r2SCAN gives tetragonal Sr2MgGa4Ge3 (P-4m2, #115) a partial DOS of Sr 4d states at E_F per eV and Sr atom of 0.43, a partial DOS of Ga 4s states at E_F per eV and Ga atom of 0.16, a partial DOS of Ga 4p states at E_F per eV and Ga atom of 0.29, a partial DOS of Ge 4s states at E_F per eV and Ge atom of 0.15 and a partial DOS of Ge 4p states at E_F per eV and Ge atom of 0.29.
r2SCAN predicts that Eu2SiO3Cl2 (I4/m) has an E(VB) − E(VB−1) in the spin channel of the valence-band maximum of 0.00 eV.
r2SCAN gives FeRu5Ga4 (P4/mmm) an elastic constant C11 of 330 GPa, an elastic constant C12 of 178 GPa, an elastic constant C13 of 177 GPa, an elastic constant C33 of 333 GPa, an elastic constant C44 of 132 GPa and an elastic constant C66 of 134 GPa.
r2SCAN+rVV10 gives triclinic BaBS3 (P1, #1) an average net Bader charge per Ba atom of 1.52 e, an average net Bader charge per B atom of 1.74 e and an average net Bader charge per S atom of -1.09 e.
r2SCAN+U+rVV10 predicts that KLiMnBr6 (P312) has an in-plane electron effective mass m*_ab of 6.7 mₑ and an electron mass parallel to the c-axis of 4.2 mₑ.
r2SCAN gives monoclinic Zn4Ga5Al2 (C2/m, #12) an average Bader volume of Zn of 16.9 Å³, an average Bader volume of Ga of 18.7 Å³ and an average Bader volume of Al of 13.3 Å³.
r2SCAN shifted to the HSE06 gap gives rhombohedral CuNbO3 (R-3c, #167) a calculated absorption threshold measured from the band-gap energy of 0.18 eV, a direct absorption onset at α = 10 μm⁻¹ of 1.70 eV, a linear absorption coefficient (direct transitions, 589 nm) of 19 per μm and a photovoltaic efficiency limit of a 0.5 μm film from direct optical transitions of 27.0 %.
r2SCAN gives orthorhombic AgAu4Zn8 (Pmm2, #25) an interband imaginary permittivity ε″ at 3 eV of 11 and an interband imaginary permittivity ε″ at 5 eV of 3.9.